First-principles data

Compound  Symmetry  Functional  Net magnetic moment [μB per atom]
monoclinic SrIr2O4  P21/m  r²SCAN  0.00
Rh3Ge2  Cmcm  GGA-PBEsol  0.00
orthorhombic BaThInP3  Cmcm  r²SCAN  0.00
orthorhombic Rb3As9P2  Pbcn  r2SCAN+rVV10  0.00
rhombohedral BaThO3  R-3c  r²SCAN  0.00
V2O5  P4/nmm  r²SCAN  0.00
rhombohedral NaScSe2  R-3m  HSE  0.00
Cd2GaNbO6  P21/c  r2SCANh  0.00